Computed values

Crystal  Symmetry  Functional  Result
triclinic NiMn₃Am₄O₁₂  P-1  r²SCAN+U  average partial charge on nickel by Bader partitioning 1.34 e; average partial charge on manganese by Bader partitioning 1.86 e; average partial charge on americium by Bader partitioning 2.09 e; average partial charge on oxygen by Bader partitioning -1.27 e
CaLa6Y5  C2/m  r2SCAN meta-GGA  average partial charge on calcium by Bader partitioning 1.07 e; average partial charge on lanthanum by Bader partitioning -0.17 e; average partial charge on yttrium by Bader partitioning -0.01 e
rhombohedral LaBN₂  R-3c  r2SCAN meta-GGA  average partial charge on lanthanum by Bader partitioning 1.96 e; average partial charge on boron by Bader partitioning 2.22 e; average partial charge on nitrogen by Bader partitioning -2.09 e
tetragonal NaPu₄Cl₁₀  I4/m  r²SCAN+U  average partial charge on sodium by Bader partitioning 0.91 e; average partial charge on plutonium by Bader partitioning 1.74 e; average partial charge on chlorine by Bader partitioning -0.79 e